Computed values

crystal; symmetry; case; method; remark; result
fergusonite LuNbO4; C2/c, no. 15; point defect Mn_Nb, x_Mn = 12.5%; GGA-PBEsol; -; "total spin magnetic moment of the cell 2 μ_B; maximum site-projected spin moment 1.502 μ_B"
Y2Pt6Si; C2/m, no. 12; -; PET-MAD-S 1.6 (machine-learned potential); -; E_f -1.13 eV per atom
(110)-oriented W2PtPd3 surface; Pmm2, no. 25; film 6.8 angstroms in thickness; r2SCAN+SOC; -; density of states within about 0.2 eV of the Fermi energy 0.727 states/eV per atom
(100)-oriented K2NiF4-type Ba2SnO4 surface; -; film 10.4 angstroms in thickness; HSE12; -; ionization potential (IP) 5.19 eV
KHI2; I4/mcm, no. 140; -; PBEsol0; -; bulk modulus B 11 GPa
TiMoCN; P-3m1, no. 164; point defect v_Ti⁰ (next to 6 C), supercell of 32 atoms; DFT-LDA; -; density of states within about 0.4 eV of the Fermi energy 0.382 states/eV per atom
Sc5Pd4Au; P4/mmm, no. 123; point defect v_Pd⁰ (site 1 of 2), supercell of 40 atoms; r²SCAN; -; density of states within about 0.4 eV of the Fermi energy 0.667 states/eV per atom
Sr2TaO4; I4/mmm; -; GGA-PBEsol; -; min. optical phonon freq. at Γ (imag. as negative) 89.51 cm^-1
AcScO3; Imma; neutral Ac-on-Sc antisite, 30-atom cell; r²SCAN; -; "theoretical largest eigenvalue gap in the neighborhood of the Fermi level 4.254 eV; theoretical HOMO-LUMO energy gap ΔE_HL 4.254 eV"
IrCu8; I4/mmm, no. 139; -; r²SCAN; -; density of states within about 0.2 eV of the Fermi energy 0.423 states/eV per atom
U2Co2Sn; P4/mbm; (100) surface, 3.6 Å film; r²SCAN; doubtful: it includes the strain energy of another functional's geometry; surface energy per unit area 1.53 J/m^2
VAlF5; Immm; (001) surface, 7.6 Å film; HSE; -; surface energy per unit area 0.94 J/m^2
(11-20)-oriented YScAu2Ge2 surface; P3m1, no. 156; film 4.4 angstroms in thickness; r2SCAN+D3(BJ)+SOC; doubtful: it includes the strain energy of another functional's geometry; surface energy per unit area 1.52 J/m^2
Au2Ni3Sn2; R-3m; neutral Au interstitial, 28-atom cell; HSE03; -; density of states within about 0.4 eV of the Fermi energy 0.337 states/eV per atom
(11-20)-oriented Ni2CuIn2 surface; P3m1, no. 156; film 4.2 angstroms in thickness; DFT-LDA; -; density of states within about 0.2 eV of the Fermi energy 0.687 states/eV per atom
ordered Ga0.5Al1.5BP3; C2, no. 5; point defect Ge_P (next to 2 Al and 2 B), substitution level 1/18; EV93; -; "theoretical largest eigenvalue gap in the neighborhood of the Fermi level 0.436 eV; theoretical HOMO-LUMO energy gap ΔE_HL 0.000 eV"
YRhSb; F-43m, no. 216; -; rMS-RPBEl; -; density of states within about 0.4 eV of the Fermi energy 0.893 states/eV per atom
ilmenite-type ZnGeO3; R-3; Bi substituting for Zn, 1 in 8; rev-vdW-DF2; -; energy of substitution 3.20 eV
SbP; P-1; neutral P interstitial, 36-atom cell, Sb-rich; SevenNet-l3i5 (machine-learned potential); doubtful: it includes the strain energy of another functional's geometry; formation energy E_f 0.24 eV
Ti2Nb; I4/mmm, no. 139; -; mTASK; -; "density of states within about 0.2 eV of the Fermi energy 1.538 states/eV per atom; mean Fermi velocity ⟨v_F⟩ 3.099 10⁵ m/s"
(100)-oriented RbLiSe surface; P4/nmm, no. 129; film 11.4 angstroms in thickness; GGA-PBEsol; -; electron affinity χ 1.94 eV
In4BiSb3; P-43m, no. 215; -; GGA-PBEsol; -; V/N 35.5 Å³ per atom
CeCu2Si2; -; (100)-oriented film, thickness: approx. 8 Å; HSE12s; -; work function 3.95 eV
ordered Mg0.5Cd0.5Se0.75Te0.25; C2, no. 5; point defect Cu_Cd, substitution level 1/8; GGA-PBEsol; doubtful: the moment doesn't fit the electron count, so bands are partly filled on this k-mesh; "total spin magnetic moment of the cell 0.718 μ_B; maximum site-projected spin moment 0.204 μ_B"